DFT results

Crystal & Space group & Case & Theory & Remark & Result \\
\hline
MnPd & P4/mmm & - & r2SCAN+rVV10 & - & calculated band-gap energy 0.00 eV \\
InMn₂Rh₃ & P4/mmm & +1.6% uniaxial strain along [001], other dimensions held & EV93 & - & net spin moment 1.40 μ_B/atom \\
BaZn₂As₂ & P-3m1 & +1% biaxial strain in the (0001) plane & r²SCAN & - & absorption edge at α = 10 μm⁻¹ 1.724 eV; power reflection coefficient at 589 nm 41.00 %; 589 nm refractive index 4.079; extinction coefficient at 589 nm 1.364; 193 nm refractive index 1.203; extinction coefficient at 193 nm 2.337 \\
Fe₃Co₃Cu₄ & P3m1 & on the lattice of Fe3Co3Pd4 & HSE12s & - & average DOS within approximately ±0.2 eV of the Fermi level 0.311 states/eV per atom; spin polarization around the Fermi energy -30.35 %; largest single-site spin moment (m_max) 3.426 μ_B \\
Co₂NiIr₂Al₅ & P-1 & P-1 order & HSE & doubtful: it includes the strain energy of another functional's geometry & energy difference ΔE with respect to the Cm ordered configuration 95.28 meV atom⁻¹ \\
ZrTa₃Sn₂ & Fmm2 & - & PET-OMAD-S (machine-learned potential) & - & average volume per atom 19.8 Å³/atom \\
NiPt₂AgAl₄ & Pmmm & - & GGA-PBEsol & - & average volume per atom 14.0 Å³/atom \\
Hf₂Si₃N₅ & I4/mmm & - & r²SCAN & - & average volume per atom 10.2 Å³/atom \\